r²SCAN predicts that a Si dangling bond (backed by two Si and one O) with P in place of the Si near the interface of La-doped HfO2/SiO2 on Si(001) (0.4 Å into the Si from interface 4, the lower (001) face of Si against SiO2) (remark: one site in one model; not checked against measurements) has a passivation reaction energy (negative if exothermic) exchanging atoms with black P and Si (Fermi level at mid-gap of Si) of -0.19 eV.